DFT results

Calculations on Na2CdPdF6 (P2_1/c) with r2SCAN yield a minimum Pd–F interatomic distance of 1.97 Å, a minimum Cd–F interatomic distance of 2.11 Å and a minimum Na–F interatomic distance of 2.20 Å.